Calculated properties

| Formula | Space group | Case | expt. | Method | Remark | Result |
|---|---|---|---|---|---|---|
| TaSiAs | P4/nmm, No. 129 | - | - | r2SCAN | - | shear modulus G 109 GPa; modulus of elasticity 269 GPa |
| C15 dysprosium dialuminide | - | - | - | r2SCAN, from the Fermi surface | - | average plasma frequency 3.64 eV |
| BaSnTeO6 | P312 | - | - | r2SCAN | - | heat of formation -2.0 eV/atom |
| rocksalt uranium(III) nitride | - | - | bulk modulus 203 GPa | PBEsol | - | K_0 241 GPa |
| Mn16AuCr7O32 | P-1, No. 2 | - | - | HSE06 | - | atomic volume 11 Å^3/atom |
| Sc6O5 | C2/m, No. 12 | - | - | RPBE | - | C adsorption energy (RPBE) -0.62 eV |
| Ca3V4O13 | C2/c, No. 15 | spin polarization neglected | - | r2SCAN | - | atomic volume 14 Å^3/atom |
| ThFeCo4Si3 | P4/mmm | - | - | r2SCAN | - | formation energy E_f of the most favorable swap defect between two different elements 1.02 eV |
| HgCdS2 | P-4m2 | (001) surface | - | r2SCAN+rVV10 | may be polar | γ_surf 1.6 J m⁻² |
| (31-1)-oriented Th4Ge3N2 surface | C2/m, No. 12 | - | - | r2SCAN+rVV10 | - | γ_surf 1.1 J m⁻² |
| ScAu2In | Fm-3m | - | - | PBEsol | - | theoretical band-gap energy 0.0 eV |
| Ta7S12 | Pnnm, No. 58 | - | - | r2SCAN+rVV10 | the magnetic order is undecided | largest atomic magnetic moment 0.32 μB; μ_0M 0.00 T; spin polarization ratio at the Fermi energy (absolute value) 0.00 %; energy gain of the FM state over the most stable alternative spin configuration -2 meV per magnetic atom |
| Ba7MnTa16O48 | P-31m, No. 162 | - | - | r2SCANh | - | density 7.12 g/cc; ΔE vs. competing phases 45 meV/atom |
| (010)-oriented Fe3Co7 surface | C2/m, No. 12 | - | - | r2SCAN | - | r2SCAN molecular adsorption energy of H2 -0.16 eV |
| Mg2P2Se6 | R-3 | - | - | DD-RSH-CAM | - | theoretical E_g (DD-RSH-CAM) 3.29 eV |
| Rb2W(O2)4 | P2_1/c, No. 14 | - | - | r2SCAN+rVV10 | - | atomic volume 15 Å^3/atom |